crystal	symmetry	theory	remark	formation energy per atom [eV per atom]
CuPt-ordered In2AsSb	R3m	r²SCAN+D4	doubtful: it includes the strain energy of another functional's geometry	-0.27
Hg6SSe5	C2, #5	LDA	-	-0.20
LiTaSe3	R3c	r²SCAN	-	-0.92
Al2As3Ga2P	R3m, #160	r²SCAN+D3(BJ)+SOC	doubtful: it includes the strain energy of another functional's geometry	-0.54
In4P3Sb	Pmm2, #25	HSE06	-	-0.27
Ag2PSe4	I-42m, #121	SevenNet-l3i5 (machine-learned potential)	doubtful: it relaxed to a cell whose proportions differ from the given one's by over 8%	-0.08
In2Ga3Sb3As2	R3m	AM05	-	-0.14
SiSrZn	P6_3/mmc, #194	HSE06	-	-0.45
AlGa4InN4PSb	Cm, #8	optB86b-vdW	doubtful: it includes the strain energy of another functional's geometry	-0.23
lanthanum digermanide	R-3m, #166	MACE-MPA-0 (machine-learned potential)	-	-0.59
FeO6V3	R3, #146	BEEF-vdW	-	-2.05
Cr4S3Se5	Cm, #8	LDA	doubtful: it includes the strain energy of another functional's geometry	-0.61
Cu2Pt3	P-3m1	HSE06	doubtful: it includes the strain energy of another functional's geometry	0.13
NbV2Si	Ama2	HSE06	doubtful: it includes the strain energy of another functional's geometry	-0.46
CuSn2As3	Cc	LDA	doubtful: it includes the strain energy of another functional's geometry	-0.03
Co3GeRuSi3	R3, #146	PET-OMat-S (machine-learned potential)	-	-0.49